DFT results

Q: What does HSE give for the O$_{\mathrm{i}}$–Al$_{\mathrm{Si}}$ complex in 4H-silicon carbide (P6$_{3}$mc) (4H polytype, charge 0, spin 1/2, on the quasi-cubic site of Si, about Cs symmetry, nucleus: C with 3 Si at 1.86 to 1.88 Å and 1 Al at 1.97 Å, 3.07 Å from the atom with the most spin)?
A: The smallest-magnitude principal value of the ¹³C hyperfine tensor is 25.5 MHz, the principal ¹³C hyperfine coupling constant of intermediate magnitude is 25.7 MHz, the largest-magnitude principal component of the carbon-13 HFC tensor is 41.4 MHz and the core polarisation term of the ¹³C isotropic HFCC is -5.11 MHz.